CH3CH2CH2C adsorbed on Si-terminated TiSi(210) (axes b < c < a) was studied in RPBE//rev-vdW-DF2 (remark: the same calculation in rev-vdW-DF2 missed its lab check), where its formation energy (against CH4(g) and H2(g)) equals 4.04 eV.
Ti on Zr's site in ZrO2 in Pca21 was studied in r2SCAN meta-GGA, where its Bader charge of the Ti atom (defect charge +2) equals 2.33 e, its Bader charge of the Ti atom (defect charge 0) equals 2.35 e, its Bader charge of the Ti atom (defect charge -1) equals 2.06 e and its Bader charge of the Ti atom (defect charge -2) equals 1.75 e.
The reaction Si-F + HF → Si-F + HF of one molecule with one Si-F bond in fluorosilicate glass (SiOF) with 7% F (modelled as Si36F8O68) (at one 1.58 Å bond picked as typical, with the attacked Si bonded to F at 1.58, O at 1.60, O at 1.61 and O at 1.61 Å, and the leaving F to 1 Si, in the product) was studied in r2SCAN+rVV10 (remark: the glass is a bond-switching model), where its Bader charge of the attacked Si equals 3.28 e and its Bader charge of the molecule's F equals -0.85 e.
The reaction SnH3* → SnH* + H2(g) (elimination from an adsorbed fragment; the group's H leaves with one of its own H atoms) at two bonded surface atoms (Ge-SnH3 and Ge-H) on otherwise H-passivated Si(110) surface (1.25 nm² cell) was studied in ωB97M-V//r2SCAN+rVV10 (remark: not checked against measurements; a higher saddle may lie on the way; the surface rearranged as it relaxed), where its activation barrier equals 1.59 eV and its reverse barrier (from the adsorbed products) equals 0.94 eV.
Within LAK on r2SCAN geometries, monoclinic β-Ga₂O₃ (C2/m) with 2.5% of the Ga atoms replaced by Ce (9.5×10²⁰ cm⁻³) (periodic array of neutral dopants, site beside 6 O, at the undoped r2SCAN lattice, no spin-orbit coupling) (remark: not checked against measurements; dopant states pin the Fermi level, so the carrier count is an estimate) is found to have a mean energy of the second-lowest majority-spin Ce f level in the conduction band (above the valence band edge) of 5.39 eV, a bottom of the second-lowest majority-spin Ce f level in the conduction band (above the valence band edge) of 5.19 eV, a top of the second-lowest majority-spin Ce f level in the conduction band (above the valence band edge) of 5.56 eV, a filling of the second-lowest majority-spin Ce f level in the conduction band of 0.0 % and a share on Ce of the second-lowest majority-spin Ce f level in the conduction band of 88 %.
the gas-phase dissociation HfF(NMe2) → HfF + NMe2 was studied in CCSD(T)//ωB97X-D3(BJ) (remark: not checked against measurements), where its bond dissociation energy at 0 K equals 3.99 eV.
The etch step (*O)2SiF2 + HCl(g) + NH3(g) → (*O)SiClF2 + *OH + NH3(g) (HCl breaking the Si-O back bond, with NH3 as the proton's relay; once the site has reacted with 1 HF) on hydroxylated α-cristobalite SiO₂(101) (4.9 OH/nm², single silanols) (1.63 nm² cell) was studied in r2SCAN+rVV10, where its highest occupied level of the slab (before the step, relative to vacuum) equals -8.20 eV, its lowest unoccupied level of the slab (before the step, relative to vacuum) equals -1.59 eV, its highest occupied level of the slab (after the step, with any gaseous product gone, relative to vacuum) equals -7.92 eV and its lowest unoccupied level of the slab (after the step, with any gaseous product gone, relative to vacuum) equals -1.46 eV.
Sc_In in bixbyite In₂O₃ (charge +1, spin 1/2, on the In site with 6 O at a mean 2.19 Å, about C1 symmetry, nucleus: In with 6 O at 2.13 to 2.30 Å, 4.87 Å from the atom with the most spin) was studied in PBEsol on HSE06 geometries (remark: the isotropic part lacks core polarization), where its isotropic ¹¹⁵In hyperfine coupling a equals -64.2 MHz and its axial ¹¹⁵In hyperfine coupling b (A∥ = a + 2b) equals 2.24 MHz.
Within PW6B95-D3(BJ)//ωB97X-D3(BJ), the gas-phase reaction CH3CH2SH + Si(O)(OSiH3)3 → CH3CHSH + Si(OH)(OSiH3)3 (second reactant: a molecular model of a non-bridging oxygen, which is an Si-O radical; surface modeled: silica) (remark: not checked against measurements) is found to have a reaction enthalpy at 298 K of -117.8 kJ/mol.
V_Ti in tetragonal O₃SrTi (charge -1, spin 1/2, about C1 symmetry, nucleus: O with 1 O at 1.32 Å and 2 Sr at 2.49 to 2.50 Å, part of the defect and with the most spin) was studied in r2SCAN on HSE06 geometries (remark: this charge is never the stable one; the state is in doubt; some of the distortion may be the host's own), where its quadrupole coupling eQVzz/h of ¹⁷O equals 16.0 MHz and its net spin on the atom (in its Voronoi cell) equals 0.497 electrons.
gaseous HfCp2(OH) (name: bis(cyclopentadienyl)(hydroxo)hafnium) was studied in r2SCAN-D4//ωB97X-D3(BJ) (remark: not checked against measurements), where its vertical ionization energy equals 5.67 eV and its adiabatic ionization energy equals 5.61 eV.
An ordered monolayer of the sulfonic acid C4H10O3S (R-SO3H → RSO3* + H*, R = butyl, H* on a surface anion) on bare m-WO₃(001) surface was studied in BEEF-vdW on rev-vdW-DF2 geometries (remark: this kind of calculation missed its lab check; at one density or more, protons moved, so the layer isn't quite the equation's product), where its packing density with the lowest energy per molecule (out of 1.84 and 3.69) equals 1.84 molecules/nm².
An In atom (neighbours O at 2.06, 2.07, 2.14, 2.16 and 2.34 Å; nearest metal In at 3.34 Å; 3.65 Å from the defect) at an O vacancy holding one H (charge 0; as H on metal; the missing O was bonded to 2 Ga and 1 Zn; nearest metals Ga at 1.7 Å, Zn at 1.9 Å, Ga at 1.9 Å, Ga at 2.9 Å and Zn at 3.5 Å) in amorphous phase of In-Ga-Zn-O with 1:3:2 cation stoichiometry was studied in HSE06 on r2SCAN geometries (remark: not checked against measurements; a learned potential made the glass; this method's Ga and In couplings were 30 to 70% too small in two measured radicals; the isotropic part lacks core polarization; this form is never the stable one in HSE06), where its isotropic ¹¹⁵In hyperfine coupling equals 38.2 MHz, its principal ¹¹⁵In hyperfine value (smallest in size) equals 36.9 MHz, its principal ¹¹⁵In hyperfine value (middle in size) equals 37.2 MHz and its principal ¹¹⁵In hyperfine value (largest in size) equals 40.4 MHz.
The reaction O-H* + Ru(EtCp)2 → O-Ru(EtCp)* + EtCpH (Ru(EtCp)2 = bis(ethylcyclopentadienyl)ruthenium) at a full inhibitor layer of butylphosphonic acid (bound by BuPO3H2 + OH* → PC4H10O3* + H2O; 3.3 per nm²), less one molecule per cell, on amorphous HfO2 with 6.7 OH per nm² (1.19 nm² cell, gas at 10 Pa) was studied in transition-state theory on HSE06-D3(BJ)//r2SCAN+rVV10 (remark: not checked against measurements; an unconfirmed saddle; one patch of a glass that a learned potential made; with estimated vibrations), where its log10 of the net rate per site in s⁻¹, ignoring competing reactions (150 °C) equals -15.3, its log10 of the net rate per site in s⁻¹, ignoring competing reactions (250 °C) equals -11.1 and its log10 of the net rate per site in s⁻¹, ignoring competing reactions (350 °C) equals -9.6.
F_i in low-density a-InGaZnO₄ (ρ = 4.75 g/cm³) (Fermi level at the conduction band minimum, against ½F2) was studied in HSE06 hybrid DFT (remark: a learned potential made the glass; not checked against measurements), where its standard deviation over sites of the formation energy (charge -1) equals 0.22 eV.
Within r2SCAN+SOC + Boltzmann transport with a constant mean free path, Cu₄Pd in P4₂/m (r2SCAN structure) (remark: the same calculation in r2SCAN missed its lab check) is found to have an ordinary weak-field Hall coefficient at 295 K (negative if electron-like) (field along a) of -1.27 ×10⁻¹⁰ m³/C, an ordinary weak-field Hall coefficient at 295 K (negative if electron-like) (field along c) of 1.96 ×10⁻¹⁰ m³/C and an ordinary weak-field Hall coefficient at 295 K (negative if electron-like) (averaged over directions) of -0.194 ×10⁻¹⁰ m³/C.
F interstitial at the (111) coherent twin boundary in Rh in Fm-3m was studied in r2SCAN meta-GGA, where its Bader charge of F (on the lowest site in the fault) equals -0.66 e, its distance from F to its nearest atom (on the lowest site in the fault) equals 1.995 Å, its Bader charge of F (far from the fault) equals -0.66 e, its distance from F to its nearest atom (far from the fault) equals 1.992 Å and its relaxation volume (far from the fault) equals 14.8 Å³.
Within RPBE//rev-vdW-DF2, the reaction Ni(iPr-amd)2* → Ni(CH3CH(CH3)NC(CH2)NCH(CH3)CH3)(iPr-amd)* + H* on Ni/Si-terminated NiSi(111) precovered with 2.6 Si per nm² (1.54 nm² cell, iPr-amd: N,N'-diisopropylacetamidinate) is found to have an energy of the transition state relative to the gas-phase reactant of 2.21 eV.
Within ωB97M-V//ωB97X-D3(BJ), dissociative electron capture by Ag(N₂) in the gas phase to form Ag⁻ and N₂ (remark: not checked against measurements) is found to have a thermochemical threshold energy at 0 K of -1.09 eV.
the gas-phase reaction CF2O → CFO + F was studied in a collision-limit estimate on CCSD(T)//PBE0-D3(BJ) with Lindemann falloff (remark: not checked against measurements), where its log10 of an upper bound on the rate constant in s⁻¹ (300 °C, in 100 Pa of N2) equals -32.8.
Within r2SCAN+rVV10, a free-standing Hf₀.₅Zr₀.₅O₂ slab (parent phase: polar orthorhombic Pca21, orientation: (101), cation layers: 8) (polar axis c, Hf and Zr in alternate planes, with 4 H2O taken up on each face per 37 Å² cell) (remark: this method missed its lab check; includes the effect of the field from its faces' net charge; it may have no barrier to the lower form; only metastable) is found to have an energy change from the bare film (per H2O taken up, negative if favorable) of -1.452 eV.
The reaction AlMe2(OiPr) → C5H12AlO* + H* (by C-H scission; AlMe2(OiPr) = isopropoxodimethylaluminium) on bare Cu(111) (0.88 nm² cell) was studied in optB88-vdW//r2SCAN+rVV10 (remark: not checked against measurements), where its reaction energy (from the separated reactants to the adsorbed products) equals -0.64 eV.
An O atom (of a hydroxyl; neighbours In at 2.18 Å (which has 6 O), Zn at 2.20 Å (6 O), In at 2.25 Å (6 O); H at 0.978 Å; 0.98 Å from the defect) at interstitial H (charge +1; as a hydroxyl; nearest metals In at 2.6 Å, Zn at 2.6 Å, In at 2.6 Å, In at 2.6 Å and In at 2.7 Å) in amorphous phase of In-Ga-Zn-O with 5:1:3 cation stoichiometry was studied in r2SCAN with half a core hole (remark: such values missed their lab check; a learned potential made the glass), where its shift of the onset of the O K-edge absorption (relative to the same atom without the defect) equals 2.35 eV and its shift of the centroid of the O K-edge absorption (relative to the same atom without the defect) equals 1.46 eV.
Within ωB97X-D3(BJ), gaseous GaF3(NCMe)⁻ (doublet, anion of: (acetonitrile)trifluorogallium) is found to have a Hirshfeld charge on the Ga atom of 0.57 e, a Hirshfeld charge on each F atom of -0.39 e, a Hirshfeld charge on the acetonitrile ligand of -0.40 e, a Hirshfeld spin population on the Ga atom of 0.05, a Hirshfeld spin population on each F atom of 0.00 and a Hirshfeld spin population on the acetonitrile ligand of 0.94.
splitting of Sc(CH₃)I₂* into ScI₂* + CH₃* on the mixed aluminum/scandium-terminated Al₃Sc(111) surface was studied in rev-vdW-DF2 (remark: this method puts whole depositions too far uphill), where its reaction energy (each species adsorbed separately) equals 0.19 eV.
Within scalar-relativistic r2SCAN, an isolated pair of neutral N and V atoms (lowest electronic state found) is found to have a highest occupied orbital energy (0.8 Å apart) of -2.93 eV, a highest occupied orbital energy (0.9 Å apart) of -3.10 eV, a highest occupied orbital energy (1 Å apart) of -3.35 eV, a highest occupied orbital energy (1.1 Å apart) of -3.67 eV, a highest occupied orbital energy (1.2 Å apart) of -3.99 eV and a highest occupied orbital energy (1.3 Å apart) of -4.29 eV.
An ordered monolayer of the thiol C11H24S (R-SH → RS* + H*, R = undecyl, H* on a surface anion) on clean alpha-Al₂O₃ (0001) was studied in optB88-vdW on rev-vdW-DF2 geometries (remark: not checked against measurements; a small difference, which magnifies errors), where its reaction energy per added molecule (on going from 2.56 to 3.41 per nm², negative if favourable) equals -2.4 eV and its reaction energy per added molecule (on going from 3.41 to 5.11 per nm², negative if favourable) equals -2.7 eV.
Within r2SCAN+rVV10//rev-vdW-DF2, cleavage of hydrogen from surface-bound CH₃CH₂CH₃, with CH₃CH₂CH₂ and H both staying adsorbed, on Al₃Ti(110) terminated by aluminum (remark: not checked against measurements) is found to have a reaction energy (each species adsorbed separately) of 0.58 eV.
Within r2SCAN-D4//ωB97X-D3(BJ), gaseous Ru(allyl)I(CO)3 (name: (allyl)tricarbonyliodoruthenium) (remark: not checked against measurements; probably a little low, as the bonds to iodine come out too short) is found to have a vertical electron affinity of 0.37 eV and an anion vertical detachment energy (the anion is rearranged) of 2.70 eV.
Within PBE0-D3(BJ)//ωB97X-D3(BJ), the CH₂⁻ + S dissociation channel of electron attachment to an isolated H₂CS molecule (remark: not checked against measurements) is found to have a thermochemical threshold energy at 0 K of 4.92 eV.
Bi₃Ni in Pnma (r2SCAN structure, axes b < a < c) was studied in DFT (PBEsol) (remark: without dispersion, so weakly bound layers or chains may lie too far apart), where its ballistic conductance per area (across the (111) plane) equals 0.424 ×10¹⁵ S/m².
The reaction [C4H7O2]* + Hf(NMe2)4 → NMe2* + [C4H7O2]Hf(NMe2)3 (Hf(NMe2)4 = tetrakis(dimethylamido)hafnium) at a full inhibitor layer of butanoic acid (bound by nPrCOOH + NH2* → C4H7O2* + NH3; 4.3 per nm²) on a-Si₃N₄ surface bearing 4.3 NH₂ groups and 4.3 NH groups per nm² (1.16 nm² cell, gas at 10 Pa) was studied in transition-state theory on rev-vdW-DF2//r2SCAN+rVV10 (remark: not checked against measurements; from a constrained structure, not a true saddle; its edge-sharing tetrahedra may be unusually reactive; one patch of a glass that a learned potential made; the slab has a lower form; with estimated vibrations), where its Arrhenius activation energy of the reaction from the adsorbed state (250 °C) equals 4.98 eV, its log10 of the rate constant of the reaction from the adsorbed state in s⁻¹ (250 °C) equals -39.4 and its log10 of the reaction probability per collision (250 °C) equals -53.0.